Simulation summary

Task: estimate the r2SCAN+rVV10 result for the reaction O-H* + TiF4 → O-TiF3* + HF (first ligand exchange) on hydroxylated anatase TiO2(001) with 4.7 terminal OH/nm² (1.28 nm² simulation cell) (remark: the saddle covers only part of the step).
Answer: H-F distance at the transition state (a bond that the reaction forms) 1.67 Å, Ti-O distance at the transition state (a bond that the reaction forms) 1.98 Å, O-H distance at the transition state (a bond that the reaction breaks) 0.99 Å, Ti-F distance at the transition state (a bond that the reaction breaks) 1.88 Å and lower bound on the transition state's imaginary frequency 421 cm-1